Calculated properties

r2SCAN predicts that a defect pair of a Cu interstitial and Si incorporated on the Hf sublattice in m-HfO2 (charge state -1) (remark: such values missed their lab check) has an initial-state ΔBE(O 1s) w.r.t. perfect crystal (one atom at r = 2.3 Å from defect center, 3rd highest value of 3 site types at this r) of -0.42 eV, an oxygen 1s initial-state chemical shift in binding energy, referenced to the perfect lattice, for the atom with the 2nd highest value among 3 distinct kinds lying 2.3 Å from the centre of the defect of 0.16 eV, an oxygen 1s initial-state core-level shift (CLS) in binding energy with respect to the pristine crystal, for the one atom with the highest value among 3 inequivalent types 2.3 Å from the center of the defect of 0.30 eV, an oxygen 1s initial-state core-level shift (CLS) in binding energy with respect to the pristine crystal, for the one atom with the lower value among 2 inequivalent types 2.4 Å from the center of the defect of -0.72 eV, an initial-state O 1s core-level binding energy shift relative to the pristine crystal for an atom 2.4 Å from the defect center (higher value of 2 inequivalent site types at that distance) of -0.62 eV and an oxygen 1s initial-state core-level shift (CLS) in binding energy with respect to the pristine crystal, for the one atom with the lower value among 2 inequivalent types 2.5 Å from the center of the defect of -0.77 eV.